Calculated properties

Q: What does LDA give for a sheet of HfSe2?
A: The electron affinity χ is 5.24 eV.

Task: estimate the PBEsol result for a sheet of AlN.
Answer: electron affinity χ 2.44 eV

Q: What does r²SCAN give for a sheet of GeSb2Se2Te2 (+3.6% in-plane biaxial strain) (remark: doubtful: the k-points may have missed a band edge, or a crossing of bands)?
A: The electron affinity χ is 4.30 eV.

Task: estimate the LDA result for a sheet of SnSiS2Se2 (remark: doubtful).
Answer: electron affinity χ 6.14 eV

Task: estimate the PBEsol result for a sheet of GaSe (on the lattice of GaTe).
Answer: electron affinity χ 4.46 eV

Task: estimate the WC result for a sheet of ordered Ge0.5Sn0.5Se2 (in the ZrSnSe4 lattice).
Answer: electron affinity χ 5.79 eV

Q: What does PBE+D3 give for a sheet of GeSe (+1% biaxial strain in its plane) (remark: doubtful)?
A: The electron affinity χ is 2.92 eV.

Q: What does WC give for a sheet of Bi2GeSeTe3 (remark: doubtful)?
A: The electron affinity χ is 4.99 eV.

Q: What does r²SCAN give for a sheet of BSb (-1% in-plane biaxial strain)?
A: The electron affinity χ is 4.19 eV.

Q: What does PBEsol give for a sheet of SbSnTe4Y (remark: doubtful)?
A: The electron affinity χ is 5.21 eV.

Task: estimate the HSE06 result for a sheet of GaSbSe2Te (remark: doubtful).
Answer: electron affinity χ 4.65 eV

Q: What does HSE06@PBE give for a sheet of Sb2SeTe2 (+3.6% in-plane biaxial strain) (remark: doubtful)?
A: The electron affinity χ is 4.42 eV.